Computed values

## ordered Mg<sub>0.75</sub>Zn<sub>0.25</sub>Se [R-3m]
AM05 results
calculated E<sub>g</sub>: 0.84 eV

## tantalum carbide [P6<sub>3</sub>mc]
MS2 results
calculated E<sub>g</sub>: 0.00 eV

## ZrSn2PtS8 [C2/m]
HSEsol results
calculated E<sub>g</sub>: 1.51 eV

## ordered SnS0.25Se0.25Te0.5 [Pm, No. 6]
DFT-PBE results
calculated E<sub>g</sub>: 0.60 eV